Formula; Case; Method; Remark; Vertical electron affinity [eV]
gaseous Ni(OH)(iPr-amd); name: (N,N'-diisopropylacetamidinato)(hydroxo)nickel; PBE0-D3(BJ)//ωB97X-D3(BJ); "not checked against measurements; the double hybrid and the other functionals disagree"; 0.47